{"compound": "CoNi2Cu5", "space_group": "Pm", "system": "neutral O interstitial, 32-atom cell, from the pure elements", "method": "GGA-PBEsol", "energy of formation [eV]": 0.76}
{"compound": "Na2B2Se7", "space_group": "P-1", "system": "neutral O interstitial, 44-atom cell, from the pure elements", "method": "HSE", "energy of formation [eV]": -1.20}
{"compound": "PtAl3", "space_group": "Cmcm, no. 63", "system": "neutral Al vacancy (VAl) (12-fold site), 32-atom cell, Al-rich", "method": "MS-B86bl", "remark": "doubtful: it includes the strain energy of another functional's geometry", "energy of formation [eV]": 1.68}
{"compound": "KInSbH", "space_group": "R3m, no. 160", "system": "neutral Sb vacancy (VSb), 52-atom cell, from the pure elements", "method": "GAM", "remark": "doubtful: it includes the strain energy of another functional's geometry", "energy of formation [eV]": 1.51}
{"compound": "Zr2MoSi6", "space_group": "C222, no. 21", "system": "neutral Zr vacancy (VZr), 36-atom cell, from the pure elements", "method": "r²SCAN+SOC", "remark": "doubtful: it includes the strain energy of another functional's geometry", "energy of formation [eV]": 4.21}
{"compound": "Rb2Cd2OSe2", "space_group": "C2/m, no. 12", "system": "neutral Rb vacancy (VRb), 28-atom cell, from the pure elements", "method": "HSE", "remark": "doubtful: it includes the strain energy of another functional's geometry", "energy of formation [eV]": 3.68}
{"compound": "CdHg3S2Te2", "space_group": "Amm2", "system": "neutral Hg vacancy (site 2 of 2), 32-atom cell, from the pure elements", "method": "GGA-PBEsol", "energy of formation [eV]": 1.63}
{"compound": "HfTaNbN3", "space_group": "P3m1, no. 156", "system": "neutral Ta vacancy (VTa) (site 2 of 2), 48-atom cell, from the pure elements", "method": "r²SCAN+SOC", "remark": "doubtful: it includes the strain energy of another functional's geometry", "energy of formation [eV]": 1.96}
{"compound": "Ta3NbTi2C6", "space_group": "P3m1", "system": "neutral Ta vacancy (site 1 of 3), 48-atom cell, from the pure elements", "method": "GGA-PBEsol", "energy of formation [eV]": 4.82}
{"compound": "EuMg2Sb2", "space_group": "P-3m1, no. 164", "system": "neutral Mg vacancy (VMg), 30-atom cell, from the pure elements", "method": "MACE-MPA-0 (machine-learned potential)", "energy of formation [eV]": 1.46}
{"compound": "Ta2NbSb", "space_group": "P42/mmc", "system": "neutral Nb-on-Ta antisite, 32-atom cell, from the pure elements", "method": "r²SCAN+SOC", "remark": "doubtful: it includes the strain energy of another functional's geometry", "energy of formation [eV]": -0.26}
{"compound": "Nb5C4N", "space_group": "R-3m, no. 166", "system": "neutral N antisite on the C site (NC) (site 2 of 2), 40-atom cell, from the pure elements", "method": "r²SCAN+rVV10", "energy of formation [eV]": -1.18}
{"compound": "SrRhIrGe2", "space_group": "I-4m2, no. 119", "system": "neutral Ge antisite on the Rh site (GeRh), 25-atom cell, from the pure elements", "method": "HSE", "remark": "doubtful: it includes the strain energy of another functional's geometry", "energy of formation [eV]": 3.26}
{"compound": "Sc3ZrO", "space_group": "Cm, no. 8", "system": "neutral O vacancy (VO) (next to 5 Sc and 1 Zr), 30-atom cell, from the pure elements", "method": "vdW-DF", "remark": "doubtful: it includes the strain energy of another functional's geometry", "energy of formation [eV]": 6.20}
{"compound": "CaLa5S8", "space_group": "I-4, no. 82", "system": "neutral S vacancy (VS) (site 1 of 2), 28-atom cell, from the pure elements", "method": "HSE", "remark": "doubtful: it includes the strain energy of another functional's geometry", "energy of formation [eV]": 4.29}
{"compound": "MgCd2ZnS4", "space_group": "I-4, no. 82", "system": "neutral Zn antisite on the Cd site (ZnCd) (site 2 of 2), 32-atom cell, from the pure elements", "method": "HSE", "remark": "doubtful: it includes the strain energy of another functional's geometry", "energy of formation [eV]": -0.27}
{"compound": "Y3Sc5N8", "space_group": "Cm", "system": "neutral N vacancy (site 5 of 8), 32-atom cell, from the pure elements", "method": "GGA-PBEsol", "energy of formation [eV]": 3.39}
{"compound": "Ga2Ti2O7", "space_group": "P2_1/c, no. 14", "system": "neutral Ga antisite on the Ti site (GaTi), 44-atom cell, from the pure elements", "method": "r²SCAN", "remark": "doubtful: it includes the strain energy of another functional's geometry", "energy of formation [eV]": 5.99}
{"compound": "SrAg2Zn", "space_group": "R3m, no. 160", "system": "neutral Zn vacancy (VZn), 32-atom cell, from the pure elements", "method": "LDA", "remark": "doubtful: it includes the strain energy of another functional's geometry", "energy of formation [eV]": 1.25}
{"compound": "FeSeS", "space_group": "P2_13, no. 198", "system": "neutral Se antisite on the S site (SeS), 24-atom cell, from the pure elements", "method": "GGA-PBEsol", "energy of formation [eV]": 0.55}
{"compound": "SrAg2Te2", "space_group": "I4/mmm, no. 139", "system": "neutral Te vacancy (VTe), 25-atom cell, from the pure elements", "method": "optB88-vdW", "remark": "doubtful: it includes the strain energy of another functional's geometry", "energy of formation [eV]": 1.57}
{"compound": "Ba2IrCu", "space_group": "R3m, no. 160", "system": "neutral Ir vacancy (VIr), 28-atom cell, from the pure elements", "method": "r²SCAN", "energy of formation [eV]": 0.81}
{"compound": "Ta3W2Mo", "space_group": "Cmmm", "system": "neutral Mo-on-Ta antisite (next to 2 Mo and 6 W), 36-atom cell, from the pure elements", "method": "r²SCAN", "energy of formation [eV]": 0.01}
{"compound": "Ca6LaTe8", "space_group": "I4/mmm", "system": "neutral La interstitial, 30-atom cell, from the pure elements", "method": "HSE", "remark": "doubtful: it includes the strain energy of another functional's geometry", "energy of formation [eV]": -5.46}